According to r²SCAN, the (010) surface of Nb-W-Mo compound NbWMo (Fmm2) (4.5 Å thick layer) has a vacuum work function of 4.5 eV.